{"formula": "gas-phase oxidative addition of SiH2Cl2 at Rh(hfac)(CO)2 to form RhH(SiHCl2)(hfac)(CO)2", "case": "hfac: hexafluoroacetylacetonate", "xc": "transition-state theory with Eckart tunneling on ωB97M-V//ωB97X-D3(BJ)", "remark": "this method missed its lab check on rates; may be far slower at low pressure", "log10 P_rxn (per collision, T = 100 °C, high-pressure limit)": -12.5, "log10 P_rxn (per collision, T = 200 °C, high-pressure limit)": -11.2, "log10 P_rxn (per collision, T = 300 °C, high-pressure limit)": -10.2, "log10 P_rxn (per collision, T = 400 °C, high-pressure limit)": -9.6}
{"formula": "the gas-phase oxidative addition Ir(C2H4)Cp + CH4 → IrH(C2H4)(CH3)Cp", "xc": "transition-state theory with Eckart tunneling on ωB97M-V//ωB97X-D3(BJ)", "remark": "this method missed its lab check on rates; overstated, as the saddle lies below the reactants; may be far slower at low pressure", "log10 P_rxn (per collision, T = 100 °C, high-pressure limit)": -0.5, "log10 P_rxn (per collision, T = 200 °C, high-pressure limit)": -1.2, "log10 P_rxn (per collision, T = 300 °C, high-pressure limit)": -1.6, "log10 P_rxn (per collision, T = 400 °C, high-pressure limit)": -1.9}
{"formula": "gas-phase reaction TiCl3F + HCl → TiCl4 + HF", "xc": "transition-state theory with Eckart tunneling on ωB97M-V//ωB97X-D3(BJ)", "remark": "this method missed its lab check on rates", "log10 P_rxn (per collision, T = 100 °C, high-pressure limit)": -12.8, "log10 P_rxn (per collision, T = 200 °C, high-pressure limit)": -11.0, "log10 P_rxn (per collision, T = 300 °C, high-pressure limit)": -9.7, "log10 P_rxn (per collision, T = 400 °C, high-pressure limit)": -8.9}
{"formula": "gas-phase reaction Ru(C2H5)Cp(CO)2 + SiH(OSiH3)3 → RuH(C2H5)(CO)2 + Si(OSiH3)3(cyclo[CHCHCHCHCH])", "case": "second reactant: a molecular model of a hydride; surface modeled: silica", "xc": "transition-state theory with Eckart tunneling on ωB97M-V//ωB97X-D3(BJ)", "remark": "not checked against measurements", "log10 P_rxn (per collision, T = 100 °C, high-pressure limit)": -33.2, "log10 P_rxn (per collision, T = 200 °C, high-pressure limit)": -27.8, "log10 P_rxn (per collision, T = 300 °C, high-pressure limit)": -24.2, "log10 P_rxn (per collision, T = 400 °C, high-pressure limit)": -21.7}
{"formula": "gas-phase reaction SiH2I2 + (CH3)3CNH2 → SiHI2NHC(CH3)3 + H2", "xc": "transition-state theory with Eckart tunneling on ωB97M-V//ωB97X-D3(BJ)", "remark": "this method missed its lab check on rates", "log10 P_rxn (per collision, T = 100 °C, high-pressure limit)": -24.1, "log10 P_rxn (per collision, T = 200 °C, high-pressure limit)": -20.7, "log10 P_rxn (per collision, T = 300 °C, high-pressure limit)": -18.3, "log10 P_rxn (per collision, T = 400 °C, high-pressure limit)": -16.5}
{"formula": "gas-phase formation of W(CH3)4Br and Al(CH3)2Br from W(CH3)3Br2 and Al(CH3)3 via ligand exchange", "xc": "transition-state theory with Eckart tunneling on ωB97M-V//ωB97X-D3(BJ)", "remark": "not checked against measurements; overstated, as the saddle lies below the reactants; strong spin-orbit coupling is left out", "log10 P_rxn (per collision, T = 100 °C, high-pressure limit)": -5.0, "log10 P_rxn (per collision, T = 200 °C, high-pressure limit)": -5.1, "log10 P_rxn (per collision, T = 300 °C, high-pressure limit)": -5.2, "log10 P_rxn (per collision, T = 400 °C, high-pressure limit)": -5.2}
{"formula": "gas-phase protolysis MoCp2Cl2 + N2H4 → Mo(NH2NH)CpCl2 + CpH", "xc": "transition-state theory with Eckart tunneling on ωB97M-V//ωB97X-D3(BJ)", "remark": "this method missed its lab check on rates; needs a change of spin, so may be far slower; a far lower saddle may exist", "log_10 Pr (reaction probability per collision, triplet path, HPL, 100 °C)": -18.9, "log_10 Pr (reaction probability per collision, triplet path, HPL, 200 °C)": -16.0, "log_10 Pr (reaction probability per collision, triplet path, HPL, 300 °C)": -14.1, "log_10 Pr (reaction probability per collision, triplet path, HPL, 400 °C)": -12.8}
{"formula": "the gas-phase protolysis Rh(hfac)(CO)2 + (CH3)2NNH2 → Rh(CH3N(CH3)NH)(CO)2 + Hhfac", "case": "Hhfac: hexafluoroacetylacetone (enol), hfac: hexafluoroacetylacetonate", "xc": "transition-state theory with Eckart tunneling on ωB97M-V//ωB97X-D3(BJ)", "remark": "this method missed its lab check on rates; a lower saddle may exist; one step's saddle wasn't found in DFT", "log10 P_rxn (per collision, T = 100 °C, high-pressure limit)": -12.3, "log10 P_rxn (per collision, T = 200 °C, high-pressure limit)": -11.1, "log10 P_rxn (per collision, T = 300 °C, high-pressure limit)": -10.3, "log10 P_rxn (per collision, T = 400 °C, high-pressure limit)": -9.7}